DFT results

With r2SCAN, we obtain for the (1 1 0) surface plane of Ti$_{4}$NbMoAl$_{2}$ (space group I4/mmm) a γ$_{surf}$ of 2.17 J m-2. With r2SCAN, we obtain for Mn$_{2}$Ni$_{4}$AlSi (space group P4/mmm) a total magnetic moment per atom of 1.16 μ_B/atom.